When an anatase TiO2 supercell of 8 formula units with 2 Ti replaced by Y and 1 O vacancy (most stable of the configurations tested, unstressed, P1 space group, axes in the ideal anatase setting with a ≤ b) is calculated with PBEsol on r²SCAN+rVV10 geometries (remark: not checked against measurements; the anatase cell is probably only metastable; the anatase cell is partly reconstructed), the ⟨Z*aa⟩ of Ti is 5.11 e, the mean Born charge of titanium in the b direction is 4.91 e, the mean cc component of the Born effective charge tensor of Ti is 5.10 e, the ⟨Z*aa⟩ of Y is 4.27 e, the mean Born charge of yttrium in the b direction is 3.84 e and the mean cc component of the Born effective charge tensor of Y is 4.35 e. We ran PBEsol on r²SCAN+rVV10 geometries on a coherent rutile TiO2/HfO2 multilayer with periodic (001) stacking (fully relaxed I-4 cell, repeat of 2 + 2 cation layers, referred to ideal rutile axes, a no longer than b) (remark: not checked against measurements; functionals give different space groups) and found that its ⟨Z*aa⟩ of Ti is 6.22 e, its mean Born charge of titanium in the b direction is 6.22 e, its mean cc component of the Born effective charge tensor of Ti is 6.45 e, its ⟨Z*aa⟩ of Hf is 5.41 e, its mean Born charge of hafnium in the b direction is 5.41 e and its mean cc component of the Born effective charge tensor of Hf is 7.16 e. When anatase-type TiO2 with 4 substitutional Ta and 1 vacancy, all on the Ti sublattice, per 16-formula-unit cell (lowest-energy configuration in the search, zero-stress geometry, symmetry P-4m2, a ≤ b along the parent anatase axes) is calculated with PBEsol on r²SCAN+rVV10 geometries (remark: not checked against measurements), the ⟨Z*aa⟩ of Ti is 6.29 e, the mean Born charge of titanium in the b direction is 6.29 e, the mean cc component of the Born effective charge tensor of Ti is 5.64 e, the ⟨Z*aa⟩ of Ta is 7.71 e, the mean Born charge of tantalum in the b direction is 7.71 e and the mean cc component of the Born effective charge tensor of Ta is 6.27 e. We ran PBEsol on r²SCAN+rVV10 geometries on anatase-type TiO2 ((100) film at +2% biaxial strain, space group Imma, the ideal anatase cell's axes) (remark: not checked against measurements) and found that its ⟨Z*aa⟩ of Ti is 6.75 e, its mean Born charge of titanium in the b direction is 6.26 e, its mean cc component of the Born effective charge tensor of Ti is 5.69 e, its ⟨Z*aa⟩ of O is -3.38 e, its mean Born charge of oxygen in the b direction is -3.13 e and its mean cc component of the Born effective charge tensor of O is -2.84 e. When rutile TiO2 ((111) film strained 50% of the way to the lattice of IrO2, space group C2/m, the ideal rutile cell's axes a ≤ b) is calculated with PBEsol on r²SCAN+rVV10 geometries (remark: not checked against measurements; its symmetry isn't settled), the ⟨Z*aa⟩ of Ti is 6.24 e, the mean Born charge of titanium in the b direction is 6.24 e, the mean cc component of the Born effective charge tensor of Ti is 7.55 e, the ⟨Z*aa⟩ of O is -3.12 e, the mean Born charge of oxygen in the b direction is -3.12 e and the mean cc component of the Born effective charge tensor of O is -3.77 e. When an anatase TiO2 supercell of 16 formula units with 1 Ti replaced by Mg and 1 O vacancy (minimum-energy configuration among those sampled, fully optimized, Pm symmetry, axes as in undistorted anatase, ordered a ≤ b) is calculated with PBEsol on r²SCAN+rVV10 geometries (remark: not checked against measurements), the ⟨Z*aa⟩ of Ti is 6.40 e, the mean Born charge of titanium in the b direction is 6.01 e, the mean cc component of the Born effective charge tensor of Ti is 5.57 e, the ⟨Z*aa⟩ of Mg is 2.43 e, the mean Born charge of magnesium in the b direction is 2.00 e and the mean cc component of the Born effective charge tensor of Mg is 2.48 e. When perovskite BaTiO3 with 5 Ca for Ba in 8 formula units (one quasi-random cell, stress-free, space group Pmm2, pseudocubic axes a ≤ b ≤ c) is calculated with PBEsol on r²SCAN+rVV10 geometries (remark: not checked against measurements), the ⟨Z*aa⟩ of Ti is 6.70 e, the mean Born charge of titanium in the b direction is 6.74 e, the mean cc component of the Born effective charge tensor of Ti is 5.35 e, the ⟨Z*aa⟩ of O is -3.10 e, the mean Born charge of oxygen in the b direction is -3.12 e and the mean cc component of the Born effective charge tensor of O is -2.69 e. When (Al, Sb) co-doped anatase TiO2 (1 Al_Ti + 1 Sb_Ti in 16 f.u.) (stress-free orthorhombic cell (Pmm2), most stable ordering examined, axes of the anatase prototype with a ≤ b) is calculated with PBEsol on r²SCAN+rVV10 geometries (remark: not checked against measurements), the ⟨Z*aa⟩ of Ti is 6.42 e, the mean Born charge of titanium in the b direction is 6.29 e, the mean cc component of the Born effective charge tensor of Ti is 5.49 e, the ⟨Z*aa⟩ of Al is 3.30 e, the mean Born charge of aluminum in the b direction is 3.68 e and the mean cc component of the Born effective charge tensor of Al is 3.61 e. We ran PBEsol on r²SCAN+rVV10 geometries on Hf-doped anatase TiO2 (1 Hf replacing Ti per 8 f.u.) (P-42m film, (001) orientation, biaxial strain of 0%, a ≤ b along the ideal anatase axes) (remark: not checked against measurements) and found that its ⟨Z*aa⟩ of Ti is 6.47 e, its mean Born charge of titanium in the b direction is 6.47 e, its mean cc component of the Born effective charge tensor of Ti is 5.55 e, its ⟨Z*aa⟩ of Hf is 5.81 e, its mean Born charge of hafnium in the b direction is 5.81 e and its mean cc component of the Born effective charge tensor of Hf is 5.75 e. We ran PBEsol on r²SCAN+rVV10 geometries on rutile TiO2 with 2 Sc for Ti and 1 O vacancy in 8 formula units (lowest arrangement found, (101) film clamped to the lattice of IrO2, space group P1, the ideal rutile cell's axes) (remark: not checked against measurements) and found that its ⟨Z*aa⟩ of Ti is 5.58 e, its mean Born charge of titanium in the b direction is 5.35 e, its mean cc component of the Born effective charge tensor of Ti is 6.18 e, its ⟨Z*aa⟩ of Sc is 4.36 e, its mean Born charge of scandium in the b direction is 4.17 e and its mean cc component of the Born effective charge tensor of Sc is 4.91 e. When perovskite (SrTiO3)_8 containing 1 Ti-site Zn and 2 Sr-site La (stress-free P1 cell, most stable ordering found, pseudocubic frame with a ≤ b ≤ c) is calculated with PBEsol on r²SCAN+rVV10 geometries (remark: not checked against measurements), the ⟨Z*aa⟩ of Ti is 6.51 e, the mean Born charge of titanium in the b direction is 6.59 e, the mean cc component of the Born effective charge tensor of Ti is 6.51 e, the ⟨Z*aa⟩ of Zn is 2.85 e, the mean Born charge of zinc in the b direction is 2.81 e and the mean cc component of the Born effective charge tensor of Zn is 2.79 e. We ran PBEsol on r²SCAN+rVV10 geometries on rutile TiO2 ((001) film strained 25% of the way to the lattice of RuO2, space group P42/mnm, the ideal rutile cell's axes a ≤ b) (remark: not checked against measurements) and found that its ⟨Z*aa⟩ of Ti is 6.36 e, its mean Born charge of titanium in the b direction is 6.36 e, its mean cc component of the Born effective charge tensor of Ti is 7.61 e, its ⟨Z*aa⟩ of O is -3.18 e, its mean Born charge of oxygen in the b direction is -3.18 e and its mean cc component of the Born effective charge tensor of O is -3.81 e. When Y/W co-substituted rutile TiO2 (2 Y and 1 W per 8 f.u., each replacing one Ti) (stress-free Imm2 phase, lowest-energy configuration sampled, parent rutile axes ordered a ≤ b) is calculated with PBEsol on r²SCAN+rVV10 geometries (remark: not checked against measurements), the ⟨Z*aa⟩ of Ti is 5.24 e, the mean Born charge of titanium in the b direction is 5.24 e, the mean cc component of the Born effective charge tensor of Ti is 6.13 e, the ⟨Z*aa⟩ of W is 5.29 e, the mean Born charge of tungsten in the b direction is 5.29 e and the mean cc component of the Born effective charge tensor of W is 5.87 e. We ran PBEsol on r²SCAN+rVV10 geometries on perovskite SrTiO3:Ba (3 Ba_Sr per 4 f.u.) (lowest arrangement found, (001) film at +1% biaxial strain, space group Pmm2, pseudocubic axes a ≤ b) (remark: not checked against measurements; for one orientation of the dopants) and found that its ⟨Z*aa⟩ of Ti is 6.00 e, its mean Born charge of titanium in the b direction is 6.00 e, its mean cc component of the Born effective charge tensor of Ti is 6.96 e, its ⟨Z*aa⟩ of O is -2.92 e, its mean Born charge of oxygen in the b direction is -2.92 e and its mean cc component of the Born effective charge tensor of O is -3.22 e. When (Be, F) co-doped rutile TiO2 with 1 Be replacing Ti and 2 F replacing O in 8 formula units (most stable configuration found, cell and ions fully relaxed, Cm symmetry, ideal rutile axes (a ≤ b)) is calculated with PBEsol on r²SCAN+rVV10 geometries (remark: not checked against measurements), the ⟨Z*aa⟩ of Ti is 5.66 e, the mean Born charge of titanium in the b direction is 5.58 e, the mean cc component of the Born effective charge tensor of Ti is 6.98 e, the ⟨Z*aa⟩ of Be is 2.41 e, the mean Born charge of beryllium in the b direction is 1.75 e and the mean cc component of the Born effective charge tensor of Be is 2.77 e. We ran PBEsol on r²SCAN+rVV10 geometries on (Sb, N) co-doped rutile TiO2 with 2 Sb replacing Ti and 2 N replacing O in 8 formula units (stress-free Imm2 phase, lowest-energy configuration sampled, parent rutile axes ordered a ≤ b) (remark: not checked against measurements) and found that its ⟨Z*aa⟩ of Ti is 5.94 e, its mean Born charge of titanium in the b direction is 5.94 e, its mean cc component of the Born effective charge tensor of Ti is 7.00 e, its ⟨Z*aa⟩ of Sb is 5.30 e, its mean Born charge of antimony in the b direction is 5.30 e and its mean cc component of the Born effective charge tensor of Sb is 6.25 e. When Zr-substituted rutile TiO2 (1 Zr_Ti per 16-f.u. cell) (stress-free, space group Fmmm, the ideal rutile cell's axes a ≤ b) is calculated with PBEsol on r²SCAN+rVV10 geometries (remark: not checked against measurements; its symmetry isn't settled), the ⟨Z*aa⟩ of Ti is 6.25 e, the mean Born charge of titanium in the b direction is 6.25 e, the mean cc component of the Born effective charge tensor of Ti is 7.58 e, the ⟨Z*aa⟩ of Zr is 6.07 e, the mean Born charge of zirconium in the b direction is 6.07 e and the mean cc component of the Born effective charge tensor of Zr is 7.25 e. When rutile-phase TiO2 containing 2 Al in place of Ti and 1 vacant O site per 12 formula units (one quasi-random supercell, fully relaxed lattice, P1 symmetry, parent rutile axes a ≤ b) is calculated with PBEsol on r²SCAN+rVV10 geometries (remark: not checked against measurements), the ⟨Z*aa⟩ of Ti is 5.92 e, the mean Born charge of titanium in the b direction is 5.87 e, the mean cc component of the Born effective charge tensor of Ti is 6.75 e, the ⟨Z*aa⟩ of Al is 3.05 e, the mean Born charge of aluminum in the b direction is 3.08 e and the mean cc component of the Born effective charge tensor of Al is 4.08 e. We ran PBEsol on r²SCAN+rVV10 geometries on Ga/Mo co-substituted rutile TiO2 (2 Ga and 1 Mo per 8 f.u., each replacing one Ti) (stress-free Imm2 phase, lowest-energy configuration sampled, parent rutile axes ordered a ≤ b) (remark: not checked against measurements) and found that its ⟨Z*aa⟩ of Ti is 5.56 e, its mean Born charge of titanium in the b direction is 5.56 e, its mean cc component of the Born effective charge tensor of Ti is 6.59 e, its ⟨Z*aa⟩ of Mo is 6.73 e, its mean Born charge of molybdenum in the b direction is 6.73 e and its mean cc component of the Born effective charge tensor of Mo is 8.11 e. When a coherent rutile TiO2/HfO2 multilayer with periodic (001) stacking (7 and 1 cation planes in turn, stress-free, space group Pmna, the ideal rutile cell's axes a ≤ b) is calculated with PBEsol on r²SCAN+rVV10 geometries (remark: not checked against measurements), the ⟨Z*aa⟩ of Ti is 6.03 e, the mean Born charge of titanium in the b direction is 6.03 e, the mean cc component of the Born effective charge tensor of Ti is 7.26 e, the ⟨Z*aa⟩ of Hf is 5.79 e, the mean Born charge of hafnium in the b direction is 5.79 e and the mean cc component of the Born effective charge tensor of Hf is 7.59 e. We ran PBEsol on r²SCAN+rVV10 geometries on anatase-type TiO2 ((001) film clamped to the lattice of SrRuO3, space group P41212, the ideal anatase cell's axes a ≤ b) (remark: not checked against measurements) and found that its ⟨Z*aa⟩ of Ti is 6.06 e, its mean Born charge of titanium in the b direction is 6.06 e, its mean cc component of the Born effective charge tensor of Ti is 5.86 e, its ⟨Z*aa⟩ of O is -3.03 e, its mean Born charge of oxygen in the b direction is -3.03 e and its mean cc component of the Born effective charge tensor of O is -2.93 e. When rutile-phase TiO2 containing 2 Sc in place of Ti and 1 vacant O site per 8 formula units (epitaxial (001) film at +2% biaxial strain, lowest in energy of the configurations tested, Imm2, referred to ideal rutile axes, a ≤ b) is calculated with PBEsol on r²SCAN+rVV10 geometries (remark: not checked against measurements), the ⟨Z*aa⟩ of Ti is 5.25 e, the mean Born charge of titanium in the b direction is 5.25 e, the mean cc component of the Born effective charge tensor of Ti is 6.15 e, the ⟨Z*aa⟩ of Sc is 4.06 e, the mean Born charge of scandium in the b direction is 4.06 e and the mean cc component of the Born effective charge tensor of Sc is 5.01 e. When rutile TiO2 with 3 Hf for Ti in 8 formula units (one quasi-random cell, stress-free, space group Imm2, the ideal rutile cell's axes a ≤ b) is calculated with PBEsol on r²SCAN+rVV10 geometries (remark: not checked against measurements), the ⟨Z*aa⟩ of Ti is 5.65 e, the mean Born charge of titanium in the b direction is 5.65 e, the mean cc component of the Born effective charge tensor of Ti is 7.04 e, the ⟨Z*aa⟩ of Hf is 5.70 e, the mean Born charge of hafnium in the b direction is 5.70 e and the mean cc component of the Born effective charge tensor of Hf is 6.76 e. When rutile-type TiO2 with 2 substitutional La on the Ti sublattice and 2 interstitial Li per 8-formula-unit cell (lowest arrangement found, stress-free, space group Ima2, the ideal rutile cell's axes a ≤ b) is calculated with PBEsol on r²SCAN+rVV10 geometries (remark: not checked against measurements), the ⟨Z*aa⟩ of Ti is 5.04 e, the mean Born charge of titanium in the b direction is 5.04 e, the mean cc component of the Born effective charge tensor of Ti is 4.88 e, the ⟨Z*aa⟩ of La is 4.04 e, the mean Born charge of lanthanum in the b direction is 4.04 e and the mean cc component of the Born effective charge tensor of La is 5.55 e.